At the PBEsol level, a neutral interstitial hydrogen atom in platinum indium fluoride PtInF6 in P-1, #2 (32-atom cell) shows a near-Fermi-level density of states (DOS, window half-width ≈ 0.4 eV) of 0.216 states/eV per atom.
At the r²SCAN level, a neutral Al vacancy in SrYAl4 in F-43m (24-atom cell) shows a near-Fermi-level density of states (DOS, window half-width ≈ 0.4 eV) of 0.511 states/eV per atom.
According to BLYP, a chlorine atom occupying an oxygen lattice site (next to 2 Cu) in strontium copper oxide Sr2CuO3 in Immm, #71 (1 in 15) has a near-Fermi-level density of states (DOS, window half-width ≈ 0.4 eV) of 0.157 states/eV per atom.
According to r²SCAN, a bismuth atom occupying an iridium lattice site in LaIrSiN in P4/nmm, #129 (1 in 8) has a near-Fermi-level density of states (DOS, window half-width ≈ 0.4 eV) of 0.334 states/eV per atom.
At the HSE06 level, GaAlNAs in Pmn21, #31 shows a near-Fermi-level density of states (DOS, window half-width ≈ 0.4 eV) of 0.028 states/eV per atom.
At the r²SCAN+SOC level, a cadmium atom occupying a calcium lattice site (16-fold site) in Ca-Pd-Zn compound Ca3PdZn8 in C2/m, #12 (1 in 9) shows a near-Fermi-level density of states (DOS, window half-width ≈ 0.4 eV) of 0.365 states/eV per atom.
According to optPBE-vdW, a cadmium atom occupying an aluminum lattice site (next to 6 Al and 6 W) in titanium tungsten aluminum carbide Ti2W2AlC3 in P-6m2, #187 (12.5% Cd) (remark: doubtful: the cells may differ in a second way, such as a distortion that only some of them made, so their differences needn't come from the stated change) has a near-Fermi-level density of states (DOS, window half-width ≈ 0.4 eV) of 0.470 states/eV per atom.
According to HSE06, the Zn-In-Ga compound ZnIn4Ga5 in P1, #1 has a near-Fermi-level density of states (DOS, window half-width ≈ 0.4 eV) of 0.355 states/eV per atom.
At the GAM level, a neutral ruthenium vacancy in vanadium ruthenium germanide VRu4Ge3 in I4/mmm, #139 (32-atom cell) shows a near-Fermi-level density of states (DOS, window half-width ≈ 0.4 eV) of 0.561 states/eV per atom, an electron spin polarization in an energy window around EF of 22.68 %, a total magnetic moment per cell of 1.344 Bohr magnetons and a maximum spin magnetic moment on a single atom of 0.777 Bohr magnetons.
At the HSE06 level, Cd substituting for Ca in Ba2SrCa in F-43m (1 in 8) shows a near-Fermi-level density of states (DOS, window half-width ≈ 0.4 eV) of 1.198 states/eV per atom.
At the TM level, Sc15Mo3N17F in P1, #1 shows a near-Fermi-level density of states (DOS, window half-width ≈ 0.4 eV) of 0.332 states/eV per atom.
At the r²SCAN level, the Sr-Ca-Y-Pd compound SrCa2YPd in P4/mmm, #123 shows a near-Fermi-level density of states (DOS, window half-width ≈ 0.4 eV) of 0.855 states/eV per atom.